First-principles data

Crystal	Case	Method	Remark	Initial-state O 1s XPS shift (std. dev. over atoms) [eV]	Lowest O 1s binding energy relative to the mean over O atoms (initial state) [eV]	max. initial-state O 1s BE shift (vs. the mean of these O atoms) [eV]
amorphous indium zinc oxide with an atomic In:Zn ratio of 1:2	84 O atoms, defect-free, quenched sample 5	r2SCAN meta-GGA	not checked against measurements; a learned potential made the glass	0.32	-1.06	0.74
amorphous indium zinc oxide with an atomic In:Zn ratio of 1:5	78 O atoms, defect-free, quenched sample 4	r2SCAN meta-GGA	not checked against measurements; a learned potential made the glass	0.29	-0.63	0.67